Formula & Symmetry & Case & Theory & Remark & Result \\
\hline
HfZrO$_4$ & Pc & defect pair of the H interstitial and a C atom occupying an O lattice site, on the O site with 2 Hf + 1 Zr neighbours at a mean 2.11 Å, net spin 1 μB at charge 0 and 0 μB at charge -1, in a metastable form at charge -1 & r2SCAN + one-dimensional multiphonon theory with HSE06 coupling & one charge is never the lowest (negative U); the host also self-traps holes; from an extrapolated curve; other routes probably dominate; depends on where the coupling is taken; such values missed their lab check badly, and real capture can be far faster & direct multiphonon-emission cross section for valence-band hole capture at 300 K, q = -1 1.3e-15 cm² \\
monoclinic HfO2 & P21/c & vacancy of O next to a vacancy of O, on the O site with 4 Hf neighbours at a mean 2.20 Å and the O site with 3 Hf neighbours at a mean 2.08 Å, net spin 0 μB at charge +2 and 1 μB at charge +1, in a metastable form at charge +2 & DD-r2SCAN + one-dimensional multiphonon theory with HSE06 coupling & the pair isn't bound at some charges; other routes probably dominate; depends on where the coupling is taken; such values missed their lab check badly, and real capture can be far faster & direct non-radiative multiphonon capture cross-section for electrons at 300 K, defect initially in charge state +2 1.4e-21 cm² \\
monoclinic ZrO$_2$ & P2$_1$/c & interstitial O, net spin 1 μB at charge +1 and 0 μB at charge 0 & r2SCAN + one-dimensional multiphonon theory with HSE06 coupling & one charge is never the lowest (negative U); one vibration describes it poorly; the host also self-traps holes; from an extrapolated curve; such values missed their lab check badly, and real capture can be far faster & direct multiphonon-emission cross section for valence-band hole capture at 300 K, q = 0 6.5e-18 cm² \\
rutile (TiO$_2$) & - & Au atom occupying a Ti lattice site, net spin 0 μB at charge +1 and 1 μB at charge 0 & HSE06 + one-dimensional multiphonon theory & one charge is never the lowest (negative U); depends on the cell's size; the host also self-traps holes; a lower state was found; other routes probably dominate; depends on where the coupling is taken; such values missed their lab check badly, and real capture can be far faster & direct multiphonon-emission cross section for valence-band hole capture at 300 K, q = 0 7e-23 cm²; direct multiphonon-emission cross section for valence-band hole capture at 150 K, q = 0 6.2e-23 cm²; direct multiphonon-emission cross section for valence-band hole capture at 450 K, q = 0 9.3e-23 cm²; direct multiphonon rate coefficient for hole capture at T = 300 K into the defect with initial charge q = 0 5.1e-16 cm³/s; apparent activation energy E$_σ$ for hole capture at charge 0, from the cross-section near 300 K 0.01 eV \\